1. tetragonal (P42/nmc) Hf0.5Zr0.5O2:Ba with Ba at a cation-site fraction of 3.12% and compensating V_O at an O-site fraction of 1.56%, epitaxial constraint: polar phase (111), biaxial strain -2%, orientation of lowest energy for this phase, 1 SQS, Zr16Hf15BaO63: PBEsol (remark: the same calculation in r2SCAN+rVV10 missed its lab check; the tetragonal cell is distorted, and is tetragonal only on average) energy relative to the polar Pca21 film 8.8 meV per formula unit
2. tetragonal polymorph of Hf0.5Zr0.5O2 (P42/nmc) with titanium replacing 12.5% of the host cations, epitaxial constraint: polar phase (111), biaxial strain 0%, orientation of lowest energy for this phase, 1 SQS, Hf14Zr14Ti4O64: LDA (remark: the same calculation in r2SCAN+rVV10 missed its lab check; the tetragonal cell is distorted, and is tetragonal only on average) energy relative to the polar Pca21 film 29.2 meV per formula unit
3. tetragonal (P42/nmc) ZrO2:Be with Be at a cation-site fraction of 3.12% and compensating V_O at an O-site fraction of 1.56%, epitaxial constraint: polar phase (111), biaxial strain +2%, orientation of lowest energy for this phase, 1 SQS, Zr31BeO63: r²SCAN (remark: the same calculation in r2SCAN+rVV10 missed its lab check; the tetragonal cell is distorted, and is tetragonal only on average) energy relative to the polar Pca21 film -10.7 meV per formula unit
4. Ti-doped antipolar orthorhombic Pbca ZrO2 with 12.5% of the cation sites occupied by Ti, epitaxial constraint: polar phase (111), biaxial strain +2%, orientation of lowest energy for this phase, 1 SQS, Zr28Ti4O64: r²SCAN (remark: not checked against measurements; the polar phase is strongly distorted) energy relative to the polar Pca21 film 38.1 meV per formula unit
5. lanthanum and tantalum co-doped tetragonal-phase ZrO2 (P42/nmc), at 6.25% and 6.25% of cation sites, respectively, epitaxial constraint: polar phase (001), biaxial strain +2%, orientation of lowest energy for this phase, 1 SQS, Zr28La2Ta2O64: LDA (remark: the same calculation in r2SCAN+rVV10 missed its lab check; the tetragonal cell is distorted, and is tetragonal only on average) energy relative to the polar Pca21 film 9.2 meV per formula unit
6. polar Pca2₁ phase of Hf0.5Zr0.5O2 doped with N on 3.12% of anion sites and compensated by vacancies on 1.56% of O sites, epitaxial constraint: polar phase (111), biaxial strain 0%, orientation of lowest energy for this phase, 1 SQS, Hf16Zr16O61N2: PBEsol (remark: not checked against measurements) energy relative to the polar Pca21 film 0.0 meV per formula unit
7. antipolar orthorhombic (Pbca) Hf0.5Zr0.5O2 with Ba on 6.25% of the cation sites and compensating vacancies on 3.12% of the O sites, clamped to the polar phase's (001) plane at 0% biaxial strain, in its own lowest orientation, one quasi-random Hf15Zr15Ba2O62 cell: LDA (remark: not checked against measurements) energy relative to the polar Pca21 film -22.8 meV per formula unit
8. O-deficient, Ba-doped monoclinic HfO2 (P21/c), 6.25% of cation sites holding Ba and 3.12% of O sites empty for charge neutrality, epitaxial constraint: polar phase (111), biaxial strain +2%, orientation of lowest energy for this phase, 1 SQS, Hf30Ba2O62: PBEsol (remark: not checked against measurements; the monoclinic phase is strongly distorted) energy relative to the polar Pca21 film 24.6 meV per formula unit
9. Pca2₁ HfO2 with 6.25% Mg on cation sites, compensated by vacancies on 3.12% of O sites, epitaxial constraint: polar phase (111), biaxial strain +2%, orientation of lowest energy for this phase, 1 SQS, Hf30Mg2O62: r2SCAN+rVV10 (remark: not checked against measurements) energy relative to the polar Pca21 film -0.1 meV per formula unit
10. O-deficient, Sr-doped monoclinic HfO2 (P21/c), 6.25% of cation sites holding Sr and 3.12% of O sites empty for charge neutrality, epitaxial constraint: polar phase (001), biaxial strain -2%, orientation of lowest energy for this phase, 1 SQS, Hf30Sr2O62: r²SCAN (remark: not checked against measurements) energy relative to the polar Pca21 film -5.6 meV per formula unit
11. ZrO2 (T phase, P42/nmc symmetry), on a (101) polar-phase template at +3% epitaxial strain, each phase in its own minimum-energy orientation: HSE06 on r2SCAN+rVV10 geometries (remark: the same calculation in r2SCAN+rVV10 missed its lab check; the tetragonal cell is distorted, and is tetragonal only on average) energy relative to the polar Pca21 film -0.2 meV per formula unit
12. antipolar orthorhombic (Pbca) Hf0.5Zr0.5O2 doped with 3.12 cat.% Sr, charge-compensated by oxygen vacancies on 1.56% of the O sites, epitaxial constraint: polar phase (111), biaxial strain +1%, orientation of lowest energy for this phase, 1 SQS, Zr16Hf15SrO63: LDA (remark: not checked against measurements) energy relative to the polar Pca21 film -9.1 meV per formula unit
13. polar o-HfO2 with 12.5% of the cations replaced by Ti, epitaxial constraint: polar phase (111), biaxial strain -2%, orientation of lowest energy for this phase, 1 SQS, Hf28Ti4O64: LDA (remark: not checked against measurements) energy relative to the polar Pca21 film 0.0 meV per formula unit
14. Hf0.5Zr0.5O2 (T phase, P42/nmc symmetry), epitaxial constraint: polar phase (101), biaxial strain -3%, orientation of lowest energy for this phase, 1 SQS, Hf16Zr16O64: PBEsol (remark: the same calculation in r2SCAN+rVV10 missed its lab check) energy relative to the polar Pca21 film 42.5 meV per formula unit
15. tetragonal (P42/nmc) HfO2 with La on 6.25% of the cation sites and Nb on 6.25% of the cation sites, clamped to the polar phase's (001) plane at 0% biaxial strain, in its own lowest orientation, one quasi-random Hf28La2Nb2O64 cell: HSE06 on r2SCAN+rVV10 geometries (remark: the same calculation in r2SCAN+rVV10 missed its lab check; the tetragonal cell is distorted, and is tetragonal only on average) energy relative to the polar Pca21 film 34.5 meV per formula unit
16. tetragonal (P42/nmc) ZrO2:Ga with Ga at a cation-site fraction of 6.25% and compensating V_O at an O-site fraction of 1.56%, epitaxial constraint: polar phase (111), biaxial strain +2%, orientation of lowest energy for this phase, 1 SQS, Zr30Ga2O63: HSE06 on r2SCAN+rVV10 geometries (remark: the same calculation in r2SCAN+rVV10 missed its lab check; the tetragonal cell is distorted, and is tetragonal only on average) energy relative to the polar Pca21 film 0.2 meV per formula unit